Simulation summary

Compound	System	Functional	Remark	E<sub>m</sub> of the Sn–vacancy complex on Cu sites, ∥ [-101] [eV]	E<sub>m</sub> of the Sn–vacancy complex on Cu sites, ∥ [1-21] [eV]
Sn diffusion along the Cu(111)/Ti-terminated TiN(111) coincidence interface	4:3 surface unit cells, twist angle 30°, in-plane strain in TiN of -2.4% and -2.4%	DFT-PBEsol	the same calculation in r2SCAN missed its lab check; an idealized interface	1.10	1.10